Simulation summary

compound	symmetry	case	functional	result
Os3Si	Fm-3m	on the lattice of Mo3Si	PBEsol	DOS within ~0.2 eV of E<sub>F</sub> 1.460 states/eV per atom; Fermi velocity averaged over the Fermi surface 2.677 10⁵ m/s
Fe3Ni3AlSb	Amm2	+1.5% biaxial strain in the (001) plane	PBEsol	DOS within ~0.2 eV of E<sub>F</sub> 0.843 states/eV per atom; spin polarization near E<sub>F</sub> -36.10 %; largest local spin magnetic moment μ<sub>spin</sub> 2.039 μB; total energy per atom referenced to zero strain 5.257 meV/atom; average of the two in-plane principal stresses (tension taken as positive) 4.475 GPa